ωB97X-D3(BJ) gives the gas-phase reaction HfI4 + C6H5OH → Hf(OC6H5)I3 + HI (second reactant: a molecular model of a phenolic hydroxyl; surface modeled: an oxidised carbon mask, or a resist) an internuclear separation of the reacting Hf–I bond in the first reactant of 2.64 Å, a Mayer bond order of the reacting Hf-I bond in the first reactant of 1.26, a Hirshfeld stockholder charge of the first reactant's hafnium atom of 0.39 e, a R_H–O (reacting bond in reactant 2) of 0.96 Å and a Mayer bond index for the H-O bond that reacts in the second reactant of 0.96.